{"formula": "monoclinic HfO2", "sg": "P21/c", "case": "W on Hf's site next to Y on Hf's site, charge 0, spin 1/2, about C1 symmetry, nucleus: Y with 7 O at 2.16 to 2.35 Å, part of the defect, 3.31 Å from the atom with the most spin", "xc": "PBEsol on HSE06 geometries", "net spin on the atom (in its Voronoi cell) [electrons]": 0.001}
{"formula": "4H-silicon carbide", "case": "N-vacancy pair (N_C–Va_C), on the hexagonal site of C and the quasi-cubic site of C, net spin 0 μB at charge +1 and 1 μB at charge 0, in a metastable form at charge +1", "xc": "HSE06", "remark": "such values missed their lab check", "relaxation energy (charge +1, from the geometry of charge 0) [eV]": 0.56, "Huang Rhys factor (charge +1, from the geometry of charge 0)": 13, "effective phonon energy (charge +1, along the +1/0 configuration coordinate) [meV]": 38, "relaxation energy (charge 0, from the geometry of charge +1) [eV]": 0.59, "Huang Rhys factor (charge 0, from the geometry of charge +1)": 13, "effective phonon energy (charge 0, along the +1/0 configuration coordinate) [meV]": 42}
{"formula": "beta-Ga2O3", "sg": "C2/m", "case": "Fe on Ga's site next to interstitial H, on the Ga site with 6 O neighbours at a mean 2.00 Å, net spin 4 μB at charge +2 and 5 μB at charge +1", "xc": "r2SCAN", "remark": "the pair isn't bound at some charges; this method missed its lab check", "transition level above valence band (+2/+1) [eV]": 0.16, "transition level below conduction band (+2/+1) [eV]": 2.86}
{"formula": "amorphous In-Ga-Zn oxide (In:Ga:Zn = 3:2:1)", "case": "Zn atom (neighbours O at 1.87, 1.94, 2.05 and 2.14 Å; nearest metal Ga at 2.91 Å; 2.15 Å from the defect) at an O vacancy with one H 3.1 Å away (charge 0; as H on metal; the missing O was bonded to 2 In and 2 Ga; the metals nearest to the vacant site are Zn at 2.2 Å, In at 2.2 Å, In at 2.3 Å, In at 2.5 Å and Ga at 3.6 Å)", "xc": "r2SCAN", "remark": "a learned potential made the glass; it may ionize in a larger cell; this form is never the stable one in HSE06", "net s spin on the atom (in its PAW sphere) [electrons]": 0.004, "net p spin on the atom (in its PAW sphere) [electrons]": 0.006, "net d spin on the atom (in its PAW sphere) [electrons]": 0.011}
{"formula": "reaction Rh(hfac)(CO)2* → Rh(CO)2* + hfac* on Rh(111) precovered with 0.6 hfac per nm²", "case": "1.57 nm² cell, hfac: hexafluoroacetylacetonate", "xc": "harmonic transition-state theory on optB88-vdW//rev-vdW-DF2", "remark": "the same calculation in rev-vdW-DF2 missed its lab check on clean surfaces' barriers; the saddle is mainly another motion than the bond's breaking; may be too fast, as any rise to the separated fragments isn't counted", "log10 of the forward rate constant in s⁻¹ (200 °C)": 4.1, "log10 of the forward rate constant in s⁻¹ (300 °C)": 5.7, "log10 of the forward rate constant in s⁻¹ (400 °C)": 6.8, "log10 of the reaction probability per collision from the gas (300 °C, if the layer doesn't block it)": 0.0}
{"formula": "Ge(001)-2x1:H", "case": "reaction SnH4(g) + H* → SnH3* + H2(g) (exchange with a surface group; the two bonds swap partners) at a surface Sn atom next to Ge, 2.56 nm² cell", "xc": "RPBE//r2SCAN+rVV10", "remark": "not checked against measurements", "activation barrier (from the adsorbed state) [eV]": 1.12, "transition-state energy (relative to the separated reactants) [eV]": 1.31, "reverse barrier (from the adsorbed products) [eV]": 1.89, "overall barrier (largest rise from any state to a later one, desorption included) [eV]": 1.31}
{"formula": "fluorinated monoclinic ZrO2(-111), with 18.0 F per nm²", "case": "recoil ejection of F from the surface, kick along the outward normal to the F atom, which has 1 F-Zr bond to the surface and is outermost, 1.33 nm² cell at 0 K, one trajectory after a recoil of 7.175 eV", "xc": "r2SCAN molecular dynamics", "greatest force pulling the F back [eV/Å]": 3.93, "rise of the F at the greatest force [Å]": 0.54, "angle of its flight from the normal (as the F comes clear) [degrees]": 15, "kinetic energy of its lateral motion (as the F comes clear) [eV]": 0.07, "kinetic energy of the slab (as the F comes clear) [eV]": 0.21, "largest displacement in the slab (as the F comes clear) [Å]": 0.31}
{"formula": "Co(CH3N(CH3)CH2CHN(CH3)CH3)Cl2 adsorbed on Co/Si-terminated CoSi2(110)", "xc": "rev-vdW-DF2", "remark": "some starts fell apart, so it may be short-lived", "net Bader charge on the adsorbate [e]": -1.03, "work function change on adsorption (one adsorbate per 1.62 nm²) [eV]": -1.22, "highest harmonic wavenumber of the adsorbate [cm-1]": 3069}
{"formula": "cadmium selenide", "sg": "F4̄3m", "case": "in shear on (111) along [1-10], other stresses relaxed", "xc": "r2SCAN", "lowest phonon frequency (over a small supercell's wavevectors without the translations, negative if imaginary, at 31.5% shear strain) [THz]": 0.78}
{"formula": "transition state of the gas-phase ligand exchange Ru(CH3)Cp(CO)2 + SiH3N(CH3)2 → Ru(N(CH3)2)Cp(CO)2 + SiH3CH3", "case": "singlet path", "xc": "ωB97X-D3(BJ)", "Ru-C distance (breaking bond) [Å]": 2.41, "Ru-C Mayer bond order (breaking bond)": 0.40, "Si-N distance (breaking bond) [Å]": 1.87, "Si-N Mayer bond order (breaking bond)": 0.70, "Ru-N distance (forming bond) [Å]": 2.10, "Ru-N Mayer bond order (forming bond)": 0.48}
{"formula": "regular Si-Si bond with added 2 H near the interface of SiO2 on relaxed Si0.25Ge0.75(001)", "case": "0.7 Å into the Si0.25Ge0.75 from interface 2", "xc": "r2SCAN", "remark": "one site in one model; one charge is only metastable; the passivant doesn't stay bonded at the defect; the same calculation in HSE06 missed its lab check", "transition level above valence band of Si0.25Ge0.75 (+2/0) [eV]": -1.64}
{"formula": "clean β-Si₃N₄(0001) surface", "case": "surface N atom (bonded to 2 Si, and to Si of the adsorbate; 0.2 Å below the adsorbate-free surface's top heavy atom) beside reacted SiH2(NHtBu)2 (split into C8H19N2Si (on N and Si), H (on Si) and 2 × H (on N)), coverage 0.67 per nm²", "xc": "r2SCAN ΔSCF on r2SCAN+rVV10 geometries", "remark": "its lab check passed, but had no case like this; the surface is metastable, as it has a lower form; other products may be lower", "core-level N 1s binding energy (from the vacuum level of the adsorbate-free surface, calibrated to one measured line) [eV]": 402.64, "core-level N 1s binding-energy shift (relative to the substrate's own line) [eV]": 0.00, "initial-state part of the N 1s shift (relative to the substrate's own line) [eV]": 0.17, "final-state (screening) part of the N 1s shift (relative to the substrate's own line) [eV]": -0.17}
{"formula": "gas-phase formation of Ga(CH₃O)₃ and C₂H₆ from Ga(C₂H₅)(CH₃O)₂ and CH₃OH by protonolysis", "xc": "ωB97X-D3(BJ)", "Ga-O distance (new bond in the first product) [Å]": 1.77, "Ga-O Mayer bond order (new bond in the first product)": 1.11, "Hirshfeld charge on the Ga in the first product [e]": 0.69, "H-C distance (new bond in the second product) [Å]": 1.10, "H-C Mayer bond order (new bond in the second product)": 0.98}
{"formula": "Ge(100)-(2×1), with one SH and one H on each dimer, and every SH on the same side of the row", "case": "band of the S-H stretch of weakly hydrogen-bonded SH bonded to Ge (2 modes per cell) at the reacting site before the step S-H* + MoO2Cl2 → S-MoO2Cl* + HCl, 1.3 nm² cell", "xc": "r2SCAN+rVV10", "remark": "not checked against measurements", "infrared intensity (per cell, field normal to the surface) [km/mol]": 0.3}
{"formula": "HfZrO4", "sg": "Pc", "case": "Al on Zr's site next to Y on Hf's site, polar orthorhombic phase, Hf and Zr in alternate (001) planes, charge -1, spin 1/2, about C1 symmetry, nucleus: Y with 7 O at 2.14 to 2.43 Å, part of the defect, 2.43 Å from the atom with the most spin", "xc": "HSE06", "remark": "this charge is never the stable one", "net spin on the atom (in its Voronoi cell) [electrons]": -0.003, "net p spin on the atom (in its PAW sphere) [electrons]": -0.001, "net d spin on the atom (in its PAW sphere) [electrons]": -0.004}
{"formula": "Si(110) with a single hydrogen atom chemisorbed on each first-layer silicon atom", "case": "etch step (*Si)Si(OH)3 + H2O(g) + H2O(g) → *SiH + H2O(g) + Si(OH)4(g) (H2O breaking the last Si-Si back bond, with a second H2O as the proton's relay; once the site has reacted with 2 H2O), 1.25 nm² cell", "xc": "HSE06-D3(BJ)//r2SCAN+rVV10", "remark": "r2SCAN+rVV10 missed its lab check on barriers; a lower path may exist; in some methods the barrier is that of a needless saddle; the relay never takes the proton", "activation barrier (from the adsorbed state) [eV]": 1.33, "transition-state energy (relative to the separated reactants) [eV]": 0.34, "overall barrier (largest rise from any state to a later one, desorption included) [eV]": 1.33}
{"formula": "hafnium diboride", "sg": "P6/mmm", "case": "added Cr atom, having taken the site of one B, which it pushed off", "xc": "RPBE on r2SCAN geometries", "magnetic moment of Cr [μB]": 1.34}
{"formula": "α-quartz germania", "sg": "P3₁21", "case": "interstitial K (Kᵢ) diffusion, path: the lowest for long-range travel along one line, charge +1", "xc": "HSE06", "remark": "not checked against measurements", "migration barrier [eV]": 0.13, "migration volume (positive if pressure raises the barrier) [Å³]": 2.5, "slope of the migration barrier with tensile biaxial strain in the (001) plane [meV/%]": -16, "slope of the migration barrier with tensile strain under uniaxial stress along [100] (minimum over orientations) [meV/%]": -68, "slope of the migration barrier with tensile strain under uniaxial stress along [100] (maximum over orientations) [meV/%]": 25}
{"formula": "hexagonal lanthana", "sg": "P3̄m1", "case": "substitutional Y on the La site (Y_La), charge -1, spin 1/2, about Cs symmetry, nucleus: La with 7 O at 2.30 to 2.76 Å, 6.74 Å from the atom with the most spin", "xc": "DD-PBE0 on HSE06 geometries", "remark": "hardly checked against measurements for such a metal; the defect's images may have set the spin's place; the orbital term is left out, and may be large; the isotropic part lacks core polarization", "isotropic ¹³⁹La hyperfine coupling a [MHz]": 16.9, "axial ¹³⁹La hyperfine coupling b (A∥ = a + 2b) [MHz]": 0.27}
{"formula": "low-k organosilicate glass (SiCOH) with a 1:3 CH3:Si ratio (Si₃₀C₁₀O₅₅H₃₀ supercell)", "case": "reaction Si-CH3 + H2S → Si-SH + CH4 of one molecule with one Si-CH3 bond, at one 1.84 Å bond picked as typical, with the attacked Si bonded to 3 O and 1 C, and the leaving C to 3 H and 1 Si at angles of 107°, 113° and 114° to the bond", "xc": "rev-vdW-DF2 on r2SCAN+rVV10 geometries", "remark": "not checked against measurements; the glass is a bond-switching model", "energy of the molecule beside the bond before it reacts (relative to the free gas and the empty glass) [eV]": -0.44}
{"formula": "argon interfacial diffusion at the coincidence-lattice interface of Rh(111) against Al-terminated Al₂O₃(0001) in its α phase", "case": "matched at 3:1 surface cells, rotated by 30°, Al2O3 strained by -2.2% and -2.2%", "xc": "r2SCAN", "remark": "this method missed its lab check; an idealized interface; the cell's two interfaces act on each other across the thin layer", "migration barrier of the pair of substitutional Ar and a vacancy on Rh sites (along [-101]) [eV]": 2.37, "migration barrier of the pair of substitutional Ar and a vacancy on Rh sites (along [1-21]) [eV]": 2.37}
{"formula": "B-for-Si substitution at the commensurate tetragonal MoSi₂(110)/β-Si₃N₄(0001) interface", "case": "one solute atom per 0.53 nm², matched at 3:1 surface cells, rotated by 29.9°, Si3N4 strained by 3.1% and 2.8%", "xc": "r2SCAN", "remark": "not checked against measurements; an idealized interface, with no sites tried inside the Si3N4; the fracture surfaces are metastable", "free-surface segregation energy from a substitutional site in bulk MoSi2 (negative if bound) (solute on the MoSi2 fracture surface) [eV]": -0.50}
{"formula": "gallium zinc oxide (amorphous, 5 Ga per 1 Zn)", "case": "Ga atom (bonded to 4 O; 3.64 Å from the defect) at interstitial H (charge -1; as H on metal; nearest metals Ga at 1.6 Å, Zn at 2.0 Å, Ga at 3.1 Å, Zn at 3.1 Å and Zn at 3.2 Å)", "xc": "HSE06 on r2SCAN geometries", "remark": "such values missed their lab check; a learned potential made the glass; usually not the lowest form at this charge; includes a lasting rearrangement of the glass", "quadrupole coupling C_Q of ⁷¹Ga [MHz]": 18.8}
{"formula": "single Ni adatom on monolayer h-BN under 3% of biaxial tension", "xc": "transition-state theory on r2SCAN+rVV10", "remark": "this method missed its lab check on barriers; the search for paths was incomplete; a saddle lies slightly off the traced path", "rate per path of hopping in the easiest direction (25 °C) [s⁻¹]": 1.3e+06, "rate per path of hopping in the easiest direction (100 °C) [s⁻¹]": 2.4e+07, "rate per path of hopping in the easiest direction (250 °C) [s⁻¹]": 6.7e+08, "rate per path of hopping in the easiest direction (400 °C) [s⁻¹]": 4.2e+09}